Computed values

unsaturated As bond with As, Ga and In back-bonds, one each, near the interface of Al2O3 on As-terminated In0.5Ga0.5As(001), 1.4 Å into the In0.5Ga0.5As from interface 2, the lower As-terminated (001) face of In0.5Ga0.5As against Al2O3, total charge 0, reaction: As-H → H in one of that atom's back bonds | RPBE (remark: one path at one site in one model; the bonds that change differ from those named; the reactants have a lower arrangement; not checked against measurements) | energy of the initial state relative to the neutral passivated site alone 0.27 eV